Calculated properties

Q: What does PBEsol give for Li_Ag in Ta₈Ag in I4/mmm, tetragonal (substitution level 1/5)?
A: The substitution energy E_sub is 0.76 eV.

Q: What does PBEsol give for Si_Ge in Zr₄Ru₇Ge₆ in Im-3m, cubic (substitution level 1/12)?
A: The density of states within about 0.4 eV of the Fermi energy is 0.589 states/eV per atom.

Task: estimate the r2SCAN result for CoNi2Cu5 in R3m.
Answer: length of lattice vector a 2.494 Å, lattice constant c 49.47 Å, mass density 9.238 g/cm^3, mean nearest-neighbour (NN) spacing 2.484 Å and minimum nearest-neighbour distance 2.460 Å

Q: What does r2SCAN+D4 give for LuBiO₄ in C2/c, monoclinic?
A: The harmonic average of the effective mass of holes over crystal directions is 2.909 m₀.

Q: What does HSE06 give for rutile VO₂(110) surface in P4₂/mnm, tetragonal (9.6 Å thick)?
A: The work function Φ is 6.27 eV.
When VO2 (P21/c) is measured, the work function is 4.81 eV.

Q: What does PBEsol give for Fe_Co in V₂CrCo in P4/mmm, tetragonal (substitution level 1/8)?
A: The length of lattice vector a is 2.871 Å, the lattice constant c is 5.669 Å, the ⟨d⟩ from the doped site to its 8 NNs is 2.484 Å and the relative change in volume per atom is -0.127 %.

Task: estimate the PBEsol result for CsK₄CuBi₂ in R-3m, rhombohedral.
Answer: harmonic average of the effective mass of holes over crystal directions 0.572 m₀, single-crystal elastic constant C11 29.65 GPa, single-crystal elastic constant C12 10.72 GPa, single-crystal elastic constant C13 5.41 GPa, single-crystal elastic constant C33 32.99 GPa and single-crystal elastic constant C44 -0.43 GPa

Task: estimate the vdW-DF2 result for Fe₃Co₂Ga₃ in R3m, rhombohedral.
Answer: density of states within about 0.4 eV of the Fermi energy 0.828 states/eV per atom and largest local magnetic moment (spin contribution) 2.451 μ_B

Task: estimate the LDA result for Ti5Mo2C7 in R-3m (remark: doubtful: it includes the strain energy of another functional's geometry).
Answer: formation energy from the elements -0.66 eV/atom

Q: What does MACE-MPA-0 (machine-learned potential) give for SrBiO₂Cl(010) surface in P2₁/m, monoclinic (4.2 Å thick)?
A: The surface energy σ is 0.45 J/m².

Task: estimate the r2SCAN result for Mn_Sc in delafossite ScCuO₂ in R-3m, rhombohedral (substitution level 1/13).
Answer: total spin moment ms of the cell 4 μ_B and largest local magnetic moment (spin contribution) 3.729 μ_B

Task: estimate the PBEsol result for Ru_Al in chalcopyrite CuAlSe₂ (substitution level 1/10).
Answer: theoretical occupied-unoccupied gap 0.000 eV